Calculated properties

| crystal | system | functional | remark | result |
|---|---|---|---|---|
| gas-phase reaction Al(CH3CH(CH3)O)(C2H5)2 → Al(C2H5)2(CH3) + CH3CHO | - | transition-state theory on r2SCAN-D4//PBE0-D3(BJ) with Lindemann falloff | the same calculation in ωB97M-V missed its lab check on main-group rates; the saddle lies below the separated products | common logarithm of the gas-phase rate coefficient in s⁻¹ at 300 °C, N2 pressure 100 Pa 0.3 |
| amorphous SiBCN with 8% H (modelled as Si28B24N54C8H10) | reaction Si-N + H2 → Si-H + H-N of one molecule with one Si-N bond, at one 1.9 Å bond picked for a low product, with the attacked Si bonded to 3 N and 1 C, and the leaving N to 1 B and 2 Si at angles of 103° and 154° to the bond | transition-state theory on r2SCAN+rVV10 | not checked against measurements; the glass is a bond-switching model; other bonds change too; this glass's gap and easiest reactions may be those of defects; rough, as the saddle's unstable mode wasn't resolved; no tunnelling or back reaction | log10 of the rate constant in s⁻¹ from the pre-reaction complex at 400 °C 12.7; log₁₀ k_eff (effective rate per bond in s⁻¹, equilibrium with 1 bar gas, 400 °C) -6.3; log10 of the rate constant in s⁻¹ from the pre-reaction complex at 900 °C 12.9; log₁₀ k_eff (effective rate per bond in s⁻¹, equilibrium with 1 bar gas, 900 °C) -0.7 |
| boron outdiffusion at silicon-terminated tetragonal MoSi2(112) | 1.2 B atoms/nm², from its most stable site up to 2.15 Å deep to that on the surface | r2SCAN+rVV10 + harmonic transition-state theory on rescaled rev-vdW-DF2 geometries and vibrations | not checked against measurements | base-10 logarithm of the rate constant in s⁻¹ at 200 °C 2.8; base-10 logarithm of the rate constant in s⁻¹ at 300 °C 4.6; base-10 logarithm of the rate constant in s⁻¹ at 400 °C 5.9 |
| Al2SiO5 glass | reaction Si-O + H2O → Si-OH + H-O of one molecule with one Si-O bond, at one 1.61 Å bond picked for a low product, with the attacked Si bonded to 4 O, and the leaving O to 1 Si and 1 Al at an angle of 113° to the bond | transition-state theory on r2SCAN+rVV10 | not checked against measurements; a learned potential made the glass; other bonds change too; may be several orders of magnitude too high; the search is unsure in glasses with a metal; the highest of 2 saddles; includes the molecule's move from another atom, where it may react more easily; a higher saddle may lie on the way; no tunnelling or back reaction | log10 of the rate constant in s⁻¹ from the pre-reaction complex at 25 °C -18.9 |